* LaAg2Au2 [Immm, no. 71]: LDA (remark: doubtful: it includes the strain energy of another functional's geometry) energy of mixing from LaAu4 and LaAg4 in the I4/mmm structure -38.96 meV/atom
* LaAg3Au [Imm2, no. 44]: PBEsol (remark: doubtful: the cell and its end members may not have kept one structure) energy of mixing from LaAu4 and LaAg4 in the I4/mmm structure -22.36 meV/atom